Simulation summary

formula & symmetry & system & theory & remark & result \\
\hline
TaW3S5Se3 & Pm & tungsten-site vanadium (next to 2 S and 4 Se), 1 out of 6 & optB88-vdW & - & density of states within about 0.4 eV of the Fermi energy 0.304 states/eV per atom \\
MnFeNi6 & P4/mmm & - & EV93 & - & density of states within about 0.4 eV of the Fermi energy 0.703 states/eV per atom; spin polarization near the Fermi level -32.43 %; largest atomic spin magnetic moment 3.365 Bohr magnetons \\
Ta4Nb3VC8 & P2/m & neutral carbon self-interstitial, 32-atom supercell & DFT-LDA & - & density of states within about 0.4 eV of the Fermi energy 0.360 states/eV per atom \\
Ni4CuAuAl10 & C2 & - & OFR2 & - & density of states within about 0.4 eV of the Fermi energy 0.307 states/eV per atom \\
CoNi2Zn & I4/mmm & - & N12 & - & density of states within about 0.4 eV of the Fermi energy 1.163 states/eV per atom; spin polarization near the Fermi level -52.90 %; largest atomic spin magnetic moment 1.324 Bohr magnetons \\
PtAu3 & P-6m2 & platinum-site cobalt, 1 out of 9 & r²SCAN & doubtful & density of states within about 0.4 eV of the Fermi energy 0.427 states/eV per atom \\
LaAu3As2 & P-1 & - & r²SCAN & - & density of states within about 0.4 eV of the Fermi energy 0.157 states/eV per atom \\
La3ScSn12 & P4/mmm & neutral vacant tin site (site 1 of 5), 32-atom supercell & GGA-PBEsol & - & density of states within about 0.4 eV of the Fermi energy 0.563 states/eV per atom \\
LaAg2Al2 & I4/mmm & Pb substituting for Ag, 1 in 10 & HSE & - & density of states within about 0.4 eV of the Fermi energy 0.419 states/eV per atom \\
full-Heusler MnCo2Ge & - & cobalt-site nickel, 1 out of 16 & SCAN+rVV10 & - & density of states within about 0.4 eV of the Fermi energy 0.324 states/eV per atom; spin polarization near the Fermi level 72.90 %; total spin moment m_s of the cell 41.04 Bohr magnetons; largest atomic spin magnetic moment 3.283 Bohr magnetons \\
CoNi7Si2Ge2 & Pm & - & r2SCAN+rVV10 & - & density of states within about 0.4 eV of the Fermi energy 0.437 states/eV per atom \\
AgCuIn4 & Fmmm & copper-site platinum, 1 out of 4 & OFR2 & doubtful: the average over energy may be far from the value at the Fermi level itself, and can even change the other way & density of states within about 0.4 eV of the Fermi energy 0.374 states/eV per atom \\
L12 Pt3Al & - & aluminum-site beryllium, 1 out of 8 & DFT-LDA & - & density of states within about 0.4 eV of the Fermi energy 0.628 states/eV per atom \\
Y2Pd2Ga3 & C2/m & - & GGA-PBEsol & - & density of states within about 0.4 eV of the Fermi energy 0.569 states/eV per atom \\
L12 ScIr3 & Pm-3m & - & HSE & - & density of states within about 0.4 eV of the Fermi energy 0.719 states/eV per atom \\
La2VIr4Si3 & P-4m2 & - & HISS & - & density of states within about 0.4 eV of the Fermi energy 0.356 states/eV per atom; spin polarization near the Fermi level -8.60 %; largest atomic spin magnetic moment 1.810 Bohr magnetons \\
Hf4PdGa & P4/mcc & palladium-site silver, 1 out of 4 & HSE & - & density of states within about 0.4 eV of the Fermi energy 0.793 states/eV per atom \\
ScCoCuIn & F-43m & neutral In vacancy, 32-atom cell & GGA-PBEsol & - & density of states within about 0.4 eV of the Fermi energy 0.764 states/eV per atom; spin polarization near the Fermi level -11.60 %; total spin moment m_s of the cell 3.494 Bohr magnetons; largest atomic spin magnetic moment 0.533 Bohr magnetons \\
AlGeTe3 & - & free-standing 2D crystal & r²SCAN & - & density of states within about 0.4 eV of the Fermi energy 0.393 states/eV per atom \\
La2Rh3AlSi4 & P-4m2 & neutral vacant silicon site (site 2 of 3), 30-atom supercell & r²SCAN & doubtful: the average over energy may be far from the value at the Fermi level itself, and can even change the other way & density of states within about 0.4 eV of the Fermi energy 0.528 states/eV per atom \\
A15 Nb3Au & - & niobium-site scandium, 1 out of 24 & GGA-PBEsol & - & density of states within about 0.4 eV of the Fermi energy 1.109 states/eV per atom \\
RuPt2CuAl2 & P-4m2 & - & HISS & - & density of states within about 0.4 eV of the Fermi energy 0.300 states/eV per atom \\
Rb2NaNbOF5 & I4mm & neutral vacant rubidium site, 30-atom supercell & GGA-PBEsol & doubtful: the average over energy may be far from the value at the Fermi level itself, and can even change the other way & density of states within about 0.4 eV of the Fermi energy 0.293 states/eV per atom \\
VTaMo2O10 & P4mm & molybdenum-site niobium, 1 out of 4 & r²SCAN & - & density of states within about 0.4 eV of the Fermi energy 0.201 states/eV per atom; spin polarization near the Fermi level 3.39 %; total spin moment m_s of the cell 2.065 Bohr magnetons; largest atomic spin magnetic moment 0.735 Bohr magnetons \\